Within r2SCAN + spin-orbit coupling, conduction electrons in CuGa3As2Te2 [P-4m2, tetragonal] (remark: The undoped crystal's own electrons and holes change the coefficient by 10 μV/K or more up to 10¹⁸ per cm³ at 600 K and up to 10¹⁹ at 900 K, and the second set's often at heavier doping and lower temperature too. Those values hang on the gap, and on giving electrons and holes the same relaxation time. r2SCAN usually makes a gap too narrow. HSE06 gives these bands a gap of 0.80 eV) is found to have a Seebeck coefficient at 300 K (doping 1e+18 per cm³) of -270 μV/K, a Seebeck coefficient at 300 K (doping 1e+19 per cm³) of -143 μV/K and a Seebeck coefficient at 300 K (doping 1e+20 per cm³) of -53 μV/K.

Conduction electrons in CaTi5O11 [Pnma, orthorhombic] was studied in r2SCAN + spin-orbit coupling, where its Seebeck coefficient at 300 K (doping 1e+18 per cm³) equals -698 μV/K, its Seebeck coefficient at 300 K (doping 1e+19 per cm³) equals -499 μV/K, its Seebeck coefficient at 300 K (doping 1e+20 per cm³) equals -302 μV/K and its Seebeck coefficient at 300 K (doping 1e+21 per cm³) equals -113 μV/K.